First-principles data

## Ag2IrRh [P3m1, #156]
GGA-PBEsol results
Debye temperature derived from elastic moduli: 307.5 K

## graphite (C) [P63/mmc], +1% biaxial strain in the (0001) plane, other dimensions held
LDA results
ΔE vs. the undeformed cell: 6.675 meV/atom
mean in-plane stress σ_∥ (positive = tensile): 12.53 GPa